Calculated properties

| Compound | System | Theory | Remark | Overall reaction energy, normalised to the number of atoms removed [eV] |
|---|---|---|---|---|
| amorphous HfF4 | reaction Hf* + 4 F* + 3 HNMe2(g) → Hf vacancy + HfF(NMe2)3(g) + 3 HF(g) at a top Hf atom (originally bonded to 6 F), 1.39 nm² cell | RPBE//r2SCAN+rVV10 | r2SCAN+rVV10 missed its lab check on which materials etch; one site of one small amorphous model | 4.47 |